DFT results

r²SCAN+rVV10 with HSE06 band edges predicts that Fe_{Ga} in GaYBa2Te5 (space group Cmc21, No. 36) has a number of unpaired electrons (q = 0) of 5 and a number of unpaired electrons (q = -1) of 4.

r²SCAN with HSE06 band edges gives O_{i} in CaSr2O3 (space group P-3m1, No. 164) a number of unpaired electrons (q = +1) of 1, a number of unpaired electrons (q = 0) of 0.00 and a number of unpaired electrons (q = -2) of 0.00.

r²SCAN+rVV10 with HSE06 band edges predicts that Sb_{Te} in rock-salt SrTe (space group Fm-3m, No. 225) has a number of unpaired electrons (q = +1) of 2, a number of unpaired electrons (q = 0) of 1 and a number of unpaired electrons (q = -1) of 0.00.

r²SCAN with HSE06 band edges predicts that Ag_{Cd} in PdCdF6 (space group R-3, No. 148) has a number of unpaired electrons (q = +1) of 2, a number of unpaired electrons (q = 0) of 1 and a number of unpaired electrons (q = -1) of 0.00.

r²SCAN with HSE06 band edges gives W_{Ta} in gamma-TaON (4i site at (0.19, 0, 0.8)) a number of unpaired electrons (q = +1) of 0.00, a number of unpaired electrons (q = 0) of 1 and a number of unpaired electrons (q = -1) of 0.00.

r²SCAN with HSE06 band edges gives N_{O} in two-layer pseudowollastonite (CaSiO3) (space group C2/c, No. 15) (Wyckoff site 8f, x = 0.11, y = 0.31, z = 0.75) (remark: further charges may be stable) a number of unpaired electrons (q = 0) of 1 and a number of unpaired electrons (q = -1) of 0.00.

r²SCAN with HSE06 band edges gives O_{i} in Bi2Si3O9 (space group P63/m, No. 176) (remark: further charges may be stable) a number of unpaired electrons (q = 0) of 0.00, a number of unpaired electrons (q = -1) of 1 and a number of unpaired electrons (q = -2) of 0.00.

r²SCAN with HSE06 band edges predicts that S_{i} in Al2ZnS4 (space group Fd-3m, No. 227) has a number of unpaired electrons (q = +3) of 1, a number of unpaired electrons (q = +2) of 0.00, a number of unpaired electrons (q = +1) of 1 and a number of unpaired electrons (q = 0) of 0.00.

r²SCAN with HSE06 band edges gives Nb on Si's site in Mg2Si2AsP3 (space group C2) a number of unpaired electrons (q = +1) of 0.00, a number of unpaired electrons (q = 0) of 1 and a number of unpaired electrons (q = -1) of 2.

r²SCAN with HSE06 band edges gives La on Ca's site in Ca4P6O19 (space group P-1) (site 2i at 0.19 0.01 0.63) a number of unpaired electrons (q = +1) of 0.00, a number of unpaired electrons (q = -1) of 0.00, a number of unpaired electrons (q = -2) of 1 and a number of unpaired electrons (q = -3) of 0.00.

r²SCAN with HSE06 band edges gives Eu_{Bi} in V2Bi4O11 (space group P-1, No. 2) (2i site at (0.25, 0.47, 0.66)) a number of unpaired electrons (q = 0) of 6 and a number of unpaired electrons (q = -1) of 7.

r²SCAN with HSE06 band edges gives N_{O} in TiNaCsO3 (space group Cmcm, No. 63) (Wyckoff position 8e at (0.29, 0, 0)) a number of unpaired electrons (q = +2) of 1, a number of unpaired electrons (q = +1) of 0.00, a number of unpaired electrons (q = 0) of 1 and a number of unpaired electrons (q = -1) of 0.00.